Calculated properties

compound  symmetry  system  functional  E_surf [J/m²]
Hf2Ni3Si(11-20) surface  P63/mmc  NM calculation  r2SCAN meta-GGA  2.3
BiCuOSe(101) surface  P4/nmm  -  r2SCAN meta-GGA  0.5